Computed values

## trirutile Ta2VO6, Mo atom occupying a Ta lattice site, sublattice concentration 1/8
r²SCAN+rVV10 results
remark: not the ground state
substitutional energy: 3.35 eV

## Cs2CaCd2O4 (C2/m), S substituting for O (6-fold site), 1 in 12
SevenNet-l3i5 (machine-learned potential) results
substitutional energy: 1.02 eV